Calculated properties

[transition-state theory with Eckart tunneling on ωB97M-V//ωB97X-D3(BJ)] gas-phase protolysis of SiH₂(N(CH₃)₂)(NH₂) with NH₃ to SiH(N(CH₃)₂)(NH₂)₂ + H₂ (remark: this method missed its lab check on rates): log10 of the fraction of collisions leading to reaction at 100 °C (high-pressure limit) = -23.4, log10 of the fraction of collisions leading to reaction at 200 °C (high-pressure limit) = -19.8, log10 of the fraction of collisions leading to reaction at 300 °C (high-pressure limit) = -17.3, log10 of the fraction of collisions leading to reaction at 400 °C (high-pressure limit) = -15.5
[rev-vdW-DF2] the reaction MoI4* → MoI3* + I* on Si-terminated Mo3Si(110) precovered with 14.8 H per nm², 1.35 nm² cell (remark: this method missed its lab check on clean surfaces' barriers; the layer rearranges into a higher form than its reference, and a lower one may exist; an adsorbed state may be short-lived): intrinsic activation energy of the surface step, from the adsorbed reactant = 0.62 eV
[RPBE on rescaled rev-vdW-DF2 geometries] substitutional Ir at the Si site 3.0 Å below the Co/Si-terminated CoSi(100) surface (remark: the same calculation in rev-vdW-DF2 missed its lab check on pure metals; the clean slab may be magnetic): E_sub (Ir replacing Si, solid Ir and Si as references) = 2.32 eV
[RPBE ΔSCF on r²SCAN+rVV10 geometries] clean (010) face of orthorhombic NiSi (Pnma, shortest axis b), I atom (bonded to Hf, and to Ni of the surface; one of 2 alike) of intact adsorbed HfI4, at a coverage of 0.89/nm² (remark: not checked against measurements; the thin slab distorts; the surface is metastable, as it has a lower form; partly dissociated, with a bond stretched by over 18%; at best metastable, as a reacted form is lower): I 3d5/2 BE shift (after adding the work function of the surface without adsorbates, reference: I attached to Hf in HfI₄ vapor) = -2.31 eV
[rev-vdW-DF2] reaction Cu(hfac)2(g) + 7/3 Al(C2H5)3(g) → CuAl2(s) + 1/3 Al(C2H5)2(hfac)(g) + CF2CCHCCF(g) + 19/3 C2H4(g) + 10/3 CO(g) + 7 HF(g), hfac: hexafluoroacetylacetonate (remark: this method missed its lab check, putting depositions too far uphill): E_elec(products) − E_elec(reactants) = 8.98 eV, free energy change of the reaction at 200 °C, 1 bar of each gas = -2.54 eV, free energy change of the reaction at 300 °C, 1 bar of each gas = -4.74 eV, free energy change of the reaction at 400 °C, 1 bar of each gas = -6.92 eV
[harmonic transition-state theory on rev-vdW-DF2] splitting of adsorbed Pt(cod) into adsorbed Pt(cyclo[CH₂CH₂CHCHCH₂CHCHCH]) and adsorbed H on platinum(111), cod: 1,5-cyclooctadiene (remark: this method missed its lab check on barriers): log10(k_1/s⁻¹), forward step, T = 200 °C = 2.6, log10(k_1/s⁻¹), forward step, T = 300 °C = 4.4, log10(k_1/s⁻¹), forward step, T = 400 °C = 5.7, 300 °C reverse rate constant per site at unit coverages, log10(k/s⁻¹) = 6.2
[r²SCAN with a full core hole] amorphous mixed oxide of indium, gallium and zinc in the atomic proportions 1:4:1, O atom (neighbours Ga at 1.80 Å (which has 4 O), Zn at 1.91 Å (4 O), In at 2.39 Å (5 O)), non-defective cell, melt-quench realization 8, spectrum broadened by 1 eV, photon energies calibrated using the experimental ZnO peak (remark: such values missed their lab check; a learned potential made the glass): O K-edge XANES onset energy at σ = 0.25 Mb = 531.62 eV, normalized first moment of the O K-edge XAS spectrum over 528–548 eV = 538.46 eV, location of the 1st of 5 maxima in the O K-edge absorption cross-section = 533.2 eV, O K-edge XAS peak position (peak 2 of 5) = 536.0 eV, energy of the 3rd of 5 peaks in the O K-edge XAS spectrum = 538.0 eV, location of the 4th of 5 maxima in the O K-edge absorption cross-section = 543.1 eV
[rev-vdW-DF2//r²SCAN+rVV10] β-Si3N4(0001) with 6.0 NH2 and 6.0 NH per nm², reaction Ta-N-H* + Si2Cl6 → Ta-N-Si(SiCl3)Cl2* + HCl (next cycle's ligand exchange; following N-H* + TaCl5 → N-TaCl4* + HCl and then N-TaCl4* + NH3 → N-TaCl3(NH2)* + HCl and then N-TaCl3(NH2)* + NH3 → N-TaCl2(NH2)2* + HCl and then N-TaCl2(NH2)2* + NH3 → N-TaCl(NH2)3* + HCl and then N-TaCl(NH2)3* + NH3 → N-Ta(NH2)4* + HCl; the grafted Ta is bonded to one NH of the surface; SiCl3 = trichlorosilyl), 1.50 nm² cell (remark: r2SCAN+rVV10 missed its lab check on barriers; a higher saddle may lie on the way): reaction barrier with respect to the adsorbed initial state = 1.10 eV, relative energy of the TS (separated reactants = 0) = -0.37 eV
[r²SCAN+rVV10] α-cristobalite SiO₂(101) slab bearing 4.9 NH₂ per square nanometer of surface, band of the symmetric N-H stretch of weakly hydrogen-bonded NH2 bonded to Si (2 modes per cell) at the reacting site after the step N-H* + HfCl4 → N-HfCl3* + HCl, slab model with a cell area of 1.6 nm² (remark: such values missed their lab check in r2SCAN+rVV10; one of several forms of this termination; the product may have lower forms; rough for a hydrogen-bonded group): Morse-corrected vibrational frequency = 3303 1/cm
[HSE06 on r²SCAN+rVV10 geometries] beryllium and germanium co-doped zinc blende AlN, 4.17 at.% Be and 4.17 at.% Ge on the cation sublattice, zero stress, one Al₄₄Be₂Ge₂N₄₈ special quasirandom structure (SQS) (remark: this method missed its lab check): calculated electronic band gap (counting any defect levels) = 3.97 eV
[HSE06 ΔSCF on r²SCAN geometries] amorphous oxide of Ga and Zn in the atomic ratio 2:1, Zn atom (with a share of the trapped electrons; neighbours O at 1.99, 2.00 and 2.06 Å; nearest metal Ga at 2.56 Å; 4.32 Å from the defect) at interstitial H (charge -1; as a hydroxyl; nearest metals Ga at 2.4 Å, Ga at 2.4 Å, Ga at 2.7 Å, Zn at 2.8 Å and Ga at 3.1 Å) (remark: not checked against measurements; a learned potential made the glass; metals trap two of the electrons; includes a lasting rearrangement of the glass; without the cell's charged background, about 0.2 eV higher per unit of positive charge): ΔBE(Zn 2p) relative to the Zn mean in the defect-free film = -0.40 eV
[DD-PBE0 on HSE06 geometries] diamond cubic Si in Fd-3m, Zn on Si's site next to interstitial Co, charge -1, spin 1, about C3v symmetry, nucleus: Co with 1 Zn at 2.40 Å and 9 Si at 2.48 to 2.78 Å, part of the defect and with the most spin: Voronoi spin population of the atom = 1.540 electrons